DFT results

Calculations on Ni2Se in Cmcm (start: PBEsol) with G₀W₀@PBEsol yield a lifetime of electrons at 2 eV by G0W0 from PBEsol of 3.3 fs, an inelastic mean free path of electrons at 2 eV by G0W0 from PBEsol of 1.88 nm, a lifetime of holes at 2 eV by G0W0 from PBEsol of 1.6 fs, an inelastic mean free path of holes at 2 eV by G0W0 from PBEsol of 0.2 nm and an inelastic mean free path of electrons at 5 eV by G0W0 from PBEsol of 1.1 nm.
Calculations on Ba3SrO4 in Pm-3m with HSE06 hybrid DFT yield a volume of 20.2 Å³/atom.
With r2SCAN meta-GGA, we obtain for MgHfN2 in I41/amd an electronic permittivity of 7.44, a lowest optical vibration at Γ of 134 cm⁻¹, a highest vibration at Γ, with the longitudinal shift of 724 cm⁻¹ and a mean frequency of the polar vibrations of 252 cm⁻¹.
With Boltzmann equation in r2SCAN, we obtain for chalcopyrite LiInTe2 in I-42d a share of the lattice thermal conductivity that is tunnelling between modes at 300 K by the Boltzmann equation in r2SCAN of 1.30 %, a ratio of the best direction's lattice thermal conductivity to the worst's at 300 K by the Boltzmann equation in r2SCAN of 1.38, a lattice thermal conductivity in r2SCAN at 300 K in the worst direction of 4.63 W/(m K), a mean width of the phonons, as a share of their frequency, at 300 K by the Boltzmann equation in r2SCAN of 1.28 % and a mean lattice thermal conductivity at 300 K by the Boltzmann equation in r2SCAN of 5.21 W/(m K).
With r2SCAN meta-GGA, we obtain for scheelite-type PbMoO4 a shear modulus of 26 GPa and a Young's modulus of 70 GPa. Experiment gives PbMoO4 (I41/a) a shear modulus of 25 GPa (wulfenite, single crystal, 298 K, isotropic average) and a Young's modulus of 66 GPa.
With r2SCAN+U, we obtain for Ba3Y2Cu2PtO10 in C2/m (temperature: 300, grain: 50) a share of the heat-carrying phonons' scattering that is by four-phonon collisions at 300 K by the Boltzmann equation in r2SCAN+U of 7.3 %, a free path beyond which half of the heat is carried at 300 K by the Boltzmann equation in r2SCAN+U of 28.4 nm and a share of the lattice thermal conductivity in r2SCAN+U at 300 K that is left in grains of 50 nm of 64.5 %.
With r2SCAN meta-GGA, we obtain for the (112) surface of ThCu2Si2 in I4/mmm a surface energy of 1.50 J/m2.
With r2SCAN meta-GGA, we obtain for Hf4InC3 in P63/mmc a calculated band gap of 0.00 eV.
With r2SCAN+rVV10, we obtain for K2ZnTe2 in Ibam a static permittivity of 7.9.
With r2SCAN meta-GGA, we obtain for CrV2Te4 in Cm a ratio of the second-greatest to the greatest of the three principal plasma energies of 0.73, a share of sunlight that a flat surface absorbs of 63 %, a transmittance of daylight through a film 10 nm thick of 43 %, a plasmonic quality −ε1/ε2 at 633 nm of 0.00, a reflectance at 633 nm of 33 % and a contrast of the reflectance between polarisations at 633 nm of 5 points.
With r2SCAN0, we obtain for Ba4ZrO6 in R-3c an electronic permittivity of 3.67, a lowest optical vibration at Γ of 48 cm⁻¹ and a highest vibration at Γ, with the longitudinal shift of 596 cm⁻¹.
With Boltzmann equation in r2SCAN, with As's mass set to 300, we obtain for boron subarsenide (B6As) (temperature: 300, mass of: As, mass: 300.0) a mean lattice thermal conductivity at 300 K by the Boltzmann equation in r2SCAN, with one element's mass changed of 101.77 W/(m K), a lattice thermal conductivity in its best direction at 300 K by the Boltzmann equation in r2SCAN, with one element's mass changed of 106.71 W/(m K), a lattice thermal conductivity in its worst direction at 300 K by the Boltzmann equation in r2SCAN, with one element's mass changed of 91.88 W/(m K), a ratio of the best direction's lattice thermal conductivity to the worst's at 300 K by the Boltzmann equation in r2SCAN, with one element's mass changed of 1.16, a mean lattice thermal conductivity with one isotope of each element at 300 K by the Boltzmann equation in r2SCAN, with one element's mass changed of 111.98 W/(m K) and a mean width of the phonons, as a share of their frequency, at 300 K by the Boltzmann equation in r2SCAN, with one element's mass changed of 0.23 %.
Calculations on the (01-12) surface of Ca2Ga3Ge in P3m1 with r2SCAN meta-GGA yield a surface energy of 0.81 J/m2.
With r2SCAN+D4, we obtain for Li5BiS4 in P2/m a bulk modulus of 47 GPa.
With r2SCAN meta-GGA, we obtain for Sc3MoB7 in Cmcm a density of 4.45 g/cm³, an energy above competing phases of 70 meV/atom, a cohesive energy of 6.32 eV/atom and a states at Fermi level of 0.14 per eV per atom.
With r2SCAN meta-GGA, we obtain for In2CTe in I-42d a density of 6.28 g/cm³, an energy above competing phases of 445 meV/atom and a cohesive energy of 3.47 eV/atom.